First-principles data

Calculations on 2H-MoSe2 (P63/mmc) with Nb on 4.17% of the Mo sites (6.7×10²⁰ cm⁻³) (bulk layered crystal, periodic array of neutral dopants, at the undoped r2SCAN+rVV10 lattice, no spin-orbit coupling) with LAK on r²SCAN+rVV10 geometries (remark: the same calculation in HSE06 missed its lab check; the sampled k-points may miss some valleys) yield an optical effective mass for the same hole doping modelled by a uniform neutralising background instead of dopants of 0.993 mₑ and a bare plasma frequency ωp of the pristine host at equal hole density in a uniform neutralising background of 0.967 eV.

Calculations on Si(OH)3-SiH3 + H2O (aqueous Si–Si cleavage assisted by H2NCH2CH2NH2, Si cluster model) (with 3 extra explicit water molecules and 1 M etchant, via an associative route) with LC-ωPBE-D3(BJ)/SMD//B3LYP-D4 (remark: this method missed its lab check; the change with temperature is unreliable) yield a log10(k_Eyring/s⁻¹) per bond at 80 °C with 1 mol/L etchant of 3.6.

With PBEsol + Landauer transport, we obtain for the asymmetric 80° grain boundary (-8 5 3 1)/(1 3 -4 -11) in hcp Ru (remark: the same calculation in r2SCAN missed its lab check) a RA of 0.633 fΩ m², a mean electron reflectivity seen from the (-8 5 3 1) grain of 46.0 %, a mean electron reflectivity seen from the (1 3 -4 -11) grain of 54.8 % and an area-normalized Landauer conductance of 0.7961 ×10¹⁵ S/m².

With r²SCAN+rVV10, we obtain for the band of the Si-Si stretch of SiH2 bonded to two Si (mixed with the Si-Si stretch of SiH3 bonded to Si; motion of the slab's own bonds; one mode per cell) at the reacting site after the step Si2H6(g) → Si2H5* + H* (at the two atoms of one dimer (bare Si and bare Si)) on otherwise H-covered Si(001)-2×1 (2.4 nm² cell) (remark: the product may have lower forms) a harmonic wavenumber of 472 cm-1.

Calculations on a pair made of a Si vacancy and a H interstitial defect (V_Si–H_i) in 4H-SiC (4H polytype, charge -3, on the Si site with 4 C at 1.88 to 1.89 Å, atom: C with 1 H at 1.10 Å and 3 Si at 1.85 to 1.87 Å, 1.1 Å from the defect) with PBEsol ΔSCF on r²SCAN geometries (remark: such values missed their lab check; it made C-H's shift too negative) yield a C 1s binding energy shift with respect to the corresponding site in the pristine bulk of -1.35 eV and a C 1s core-level shift with respect to the site-averaged pristine bulk value of -1.38 eV.

Calculations on Ta((CH3)3CN)(N(CH3)2)3 adsorbed on N-terminated ε-TaN(10-11) with optB88-vdW//rev-vdW-DF2 (remark: the same calculation in rev-vdW-DF2 missed its lab check on binding energies; some starts fell apart, so it may be short-lived) yield a Gibbs free energy change on adsorption (harmonic) at 200 °C and 10 Pa of -2.40 eV, a Gibbs free energy change on adsorption (harmonic) at 300 °C and 10 Pa of -2.02 eV and a Gibbs free energy change on adsorption (harmonic) at 400 °C and 10 Pa of -1.64 eV.

Calculations on the gas-phase dissociative electron attachment e⁻ + SnMe3 → SnMe2⁻ + CH3 with r²SCAN-D4//ωB97X-D3(BJ) (remark: not checked against measurements) yield a thermochemical threshold Eth(0 K) of 0.72 eV.

Calculations on the aqueous cleavage of the B-O bond of B(OH)2-OSi(OH)3 (a cluster model of borosilicate glass) by water (helped by NH3) (3 further explicit waters, etchant at 1 mol/L, associative path) with LC-ωPBE-D3(BJ)/SMD//B3LYP-D4 (remark: this method missed its lab check; the change with temperature is unreliable) yield a log10(k_Eyring/s⁻¹) per bond at 80 °C with 1 mol/L etchant of 4.8.